Calculated properties

| crystal | symmetry | theory | remark | ΔE_f [eV per atom] |
|---|---|---|---|---|
| orthorhombic MgLu₃Rh₃Zn₂ | Amm2, no. 38 | WC | doubtful: it includes the strain energy of another functional's geometry | -0.70 |